Computed values

At the DFT (PBEsol) level, Zn at the Σ11(332)[11̄0] STGB in bcc Mo (1.07 solute atoms per nm²) (remark: the same calculation in r2SCAN missed its lab check) shows a segregation energy from its most stable site in bulk Mo (negative if bound) (most stable site) of -0.51 eV.
According to DFT (PBEsol), O diffusion along the coincidence interface of Mo(110) with TiN(001) (matched at 12:10 surface cells, rotated by 26.2°, TiN strained by -1.9% and -4.1%) (remark: the same calculation in r2SCAN missed its lab check; an idealized interface) has a segregation energy from its most stable site in bulk Mo (negative if bound) of -2.65 eV.